First-principles data

Q: What does LAK + Landauer transport give for hcp Ru asymmetric 86° GB (8 -9 1 5)/(4 -3 -1 -15) with interstitial O (MLFF-screened site, rank 27 out of 143 counting from the most stable, areal solute concentration 0.97 atoms/nm²) (remark: the same calculation in r2SCAN missed its lab check on pure metals' clean boundaries)?
A: The solute contribution to the specific grain boundary resistance is 0.007 fΩ m², the resistance–area product (RA) is 0.829 fΩ m², the R̄ (incident from (8 -9 1 5) grain) is 54.7 %, the R̄ (incident from (4 -3 -1 -15) grain) is 60.6 % and the Landauer G/A is 0.6958 ×10¹⁵ S/m².

Q: What does PBEsol + Landauer transport give for Cl at the Σ3 (112)[1-10] symmetric tilt grain boundary (coherent twin) in bcc Mo (substituted for Mo, areal solute concentration 2.74 atoms/nm²) (remark: the same calculation in r2SCAN missed its lab check on pure metals' clean boundaries)?
A: The solute contribution to the specific grain boundary resistance is 0.247 fΩ m², the resistance–area product (RA) is 0.889 fΩ m², the 1 − T̄ (T̄ = mean electron transmission probability) is 52.4 % and the Landauer G/A is 0.5899 ×10¹⁵ S/m².

Task: estimate the PBEsol + Landauer transport result for Mo-decorated Σ5 (310)[001] symmetric tilt GB in face-centred cubic Cu (substituted for Cu, areal solute concentration 1.24 atoms/nm²) (remark: the same calculation in r2SCAN missed its lab check on pure metals' clean boundaries; what a magnetic solute adds depends strongly on the functional; the functionals differ on the solute's moment; may not be converged; its magnetic state is unsure).
Answer: solute contribution to the specific grain boundary resistance 0.265 fΩ m², resistance–area product (RA) 0.416 fΩ m², 1 − T̄ (T̄ = mean electron transmission probability) 32.3 % and Landauer G/A 0.7762 ×10¹⁵ S/m²

Q: What does r2SCAN + Landauer transport give for Sn on the Ni site at the Σ3 (112)[1-10] symmetric tilt grain boundary of CsCl-type NiAl (4.98 solutes per nm² of boundary) (remark: this method missed its lab check on pure metals' clean boundaries; the solute changed the boundary's structure; may not be converged)?
A: The solute contribution to the specific grain boundary resistance is 0.429 fΩ m², the resistance–area product (RA) is 0.720 fΩ m², the 1 − T̄ (T̄ = mean electron transmission probability) is 43.0 % and the Landauer G/A is 0.5970 ×10¹⁵ S/m².